Crystal; Symmetry; measured; Theory; Remark; ΔE_f [eV per atom]
Hf1 O4 Si1; P63mc; Hf1 O4 Si1 (hafnon (zircon structure), I41/amd): formation enthalpy = -2050.6 kJ/mol, or -3.5422 eV/atom (298 K, drop solution calorimetry); DFT-PBEsol; doubtful: two programs disagree under PBEsol; -3.12
LaSiAl; P63/mmc; -; DFT (r2SCAN); -; -0.73
CaRuSn; P4/nmm; -; LAK; -; -0.41
Co1 Ga2; P4/mmm; -; DFT (LDA); -; -0.35
Al3 Hf2 Ti2; P6/mmm; -; mBEEF; -; -0.33
Sb2 Te5; Fdd2; -; DFT-PBEsol; -; 0.08
Cd3 Sn1 Te4; I-42m; -; DFT (LDA); doubtful: it includes the strain energy of another functional's geometry; -0.18
Re1 Sb4 V1; Cm; -; DFT (LDA); doubtful: it includes the strain energy of another functional's geometry; 0.07